* BaCaPd4As4 (I4/mmm): GGA-PBEsol density of states within about 0.2 eV of the Fermi level 0.378 states/eV per atom
* Sb$_{2}$PAs (P$\bar{4}$m2, tetragonal): GGA-PBE density of states within about 0.2 eV of the Fermi level 0.406 states/eV per atom, mean Fermi velocity 7.176 10⁵ m/s
* WZrSe4 (P-6m2): PBE+D3(BJ) (remark: doubtful) density of states within about 0.2 eV of the Fermi level 0.208 states/eV per atom
* Mn$_{6}$PtAl$_{2}$ (P$\bar{6}$2m, hexagonal), at 10 GPa: PW91 (remark: doubtful) density of states within about 0.2 eV of the Fermi level 1.111 states/eV per atom
* Fe$_{3}$Co$_{2}$Mn (P$\bar{3}$m1, trigonal): GGA-PBE density of states within about 0.2 eV of the Fermi level 0.952 states/eV per atom, spin polarisation near the Fermi level 28.18 %, largest spin moment on one atom 2.571 μB
* PtNiGe (P3m1, trigonal): GGA-PBE density of states within about 0.2 eV of the Fermi level 0.469 states/eV per atom, Drude plasma energy (mean over directions) 4.945 eV, Drude plasma energy (in the basal plane) 5.154 eV, Drude plasma energy (along c) 4.500 eV, resistivity times mean free path, ρλ (mean over directions) 11.67 10⁻¹⁶ Ω m², resistivity times mean free path, ρλ (in the basal plane) 11.46 10⁻¹⁶ Ω m²
* TiSnS$_{2}$Se$_{2}$ (P2/m, monoclinic), (100) biaxial strain, ε = -1%: optB88-vdW density of states within about 0.2 eV of the Fermi level 0.273 states/eV per atom, energy relative to the unstrained cell 1.822 meV/atom, mean in-plane stress, positive in tension -1.252 GPa
* FeIr$_{2}$Ni (P$\bar{6}$m2, hexagonal), lattice parameters set to FeCo$_{2}$Ni values: GGA-PBEsol (remark: doubtful) density of states within about 0.2 eV of the Fermi level 1.122 states/eV per atom
* Si2GeC (P-4m2), +0.8% uniaxial strain along [110]: rSCAN density of states within about 0.2 eV of the Fermi level 0.176 states/eV per atom, mean Fermi velocity 4.904 10⁵ m/s
* Cd$_{4}$As$_{2}$S (P3m1, trigonal), (0001) biaxial strain, ε = -2%: GGA-PBEsol density of states within about 0.2 eV of the Fermi level 0.113 states/eV per atom, energy relative to the unstrained cell 8.139 meV/atom, mean in-plane stress, positive in tension -2.069 GPa
* Li2AuSb (F-43m): GGA-PBE density of states within about 0.2 eV of the Fermi level 0.083 states/eV per atom
* Li$_{2}$SrGa$_{2}$ (I4/mmm, tetragonal), (001) biaxial strain, ε = +1%: GGA-PBEsol density of states within about 0.2 eV of the Fermi level 0.311 states/eV per atom, energy relative to the unstrained cell 0.657 meV/atom, mean in-plane stress, positive in tension 0.607 GPa
* B2 PtTi (Pm$\bar{3}$m, cubic): GGA-PBEsol density of states within about 0.2 eV of the Fermi level 1.416 states/eV per atom, mean Fermi velocity 3.930 10⁵ m/s, elastic constant C11 170.2 GPa, elastic constant C12 222.7 GPa, elastic constant C44 56.36 GPa
* Al$_{2}$Cu (I4/mmm, tetragonal), [100] axis strained uniaxially by +2%: GGA-PBEsol density of states within about 0.2 eV of the Fermi level 0.371 states/eV per atom, uniaxial stress, positive in tension 2.789 GPa
* MoPBr (P-6m2), at 1.5 GPa: r2SCAN+rVV10 density of states within about 0.2 eV of the Fermi level 0.855 states/eV per atom
* ScInTe$_{2}$Se (P2/m, monoclinic): AM05 density of states within about 0.2 eV of the Fermi level 0.485 states/eV per atom
* bcc vanadium: r²SCAN density of states within about 0.2 eV of the Fermi level 1.665 states/eV per atom, mean Fermi velocity 4.133 10⁵ m/s
* rock-salt gallium phosphide (Fm$\bar{3}$m, cubic): RPBE+D3 density of states within about 0.2 eV of the Fermi level 0.553 states/eV per atom, mean Fermi velocity 7.843 10⁵ m/s, energy relative to the zinc blende structure 376.6 meV/atom
* TiVC2 (P4/mmm): PW91 density of states within about 0.2 eV of the Fermi level 0.442 states/eV per atom, mean Fermi velocity 4.165 10⁵ m/s
* AuCdGe$_{8}$ (Cmmm, orthorhombic): RPBE (remark: doubtful) density of states within about 0.2 eV of the Fermi level 0.406 states/eV per atom
* MnFeTe$_{2}$ (P$\bar{3}$m1, trigonal), (0001) biaxial strain, ε = +1%: GGA-PBEsol density of states within about 0.2 eV of the Fermi level 0.546 states/eV per atom, spin polarisation near the Fermi level 17.44 %, largest spin moment on one atom 3.442 μB, energy relative to the unstrained cell 1.702 meV/atom, mean in-plane stress, positive in tension 1.584 GPa
* Pb$_{2}$HgSe$_{2}$Te (Immm, orthorhombic): GGA-PBE (remark: doubtful) density of states within about 0.2 eV of the Fermi level 0.278 states/eV per atom
* Hf$_{3}$W$_{3}$Ga$_{2}$ (R32, rhombohedral): RPBE density of states within about 0.2 eV of the Fermi level 1.042 states/eV per atom
* TaNb$_{2}$C$_{3}$ (Immm, orthorhombic): GGA-PBE density of states within about 0.2 eV of the Fermi level 0.340 states/eV per atom, Drude plasma energy (mean over directions) 7.063 eV, resistivity times mean free path, ρλ (mean over directions) 8.073 10⁻¹⁶ Ω m²
* Pd3Zn3SnGe (Pm): GGA-PBEsol density of states within about 0.2 eV of the Fermi level 0.287 states/eV per atom
* MoReS$_{3}$Se (P3m1, trigonal): GGA-PBE density of states within about 0.2 eV of the Fermi level 0.499 states/eV per atom, spin polarisation near the Fermi level 16.63 %, largest spin moment on one atom 0.392 μB
* Ta$_{3}$W$_{2}$C$_{5}$ (C2/m, monoclinic), (001) biaxial strain, ε = -4.5%: GGA-PBEsol density of states within about 0.2 eV of the Fermi level 0.362 states/eV per atom, energy relative to the unstrained cell 108.7 meV/atom, mean in-plane stress, positive in tension -36.80 GPa
* hafnium monosilicide (Cmmm, orthorhombic), lattice parameters set to TiSi values: revPBE density of states within about 0.2 eV of the Fermi level 0.334 states/eV per atom, mean Fermi velocity 6.438 10⁵ m/s
* Ni$_{4}$GeSi$_{3}$ (Pm, monoclinic), sheared by +2.25% between the [001] and [100] axes: r²SCAN density of states within about 0.2 eV of the Fermi level 0.281 states/eV per atom
* LuCu$_{2}$Li (Fm$\bar{3}$m, cubic), lattice parameters set to LuCu$_{2}$In values: r²SCAN density of states within about 0.2 eV of the Fermi level 0.654 states/eV per atom, mean Fermi velocity 5.763 10⁵ m/s
* TaVMoSi$_{6}$ (P2, monoclinic): PW91 density of states within about 0.2 eV of the Fermi level 0.403 states/eV per atom
* γ-TiCu (P4/nmm), -1.5% uniaxial strain along [110]: GGA-PBEsol density of states within about 0.2 eV of the Fermi level 0.595 states/eV per atom, mean Fermi velocity 3.988 10⁵ m/s, energy relative to the unstrained cell 2.030 meV/atom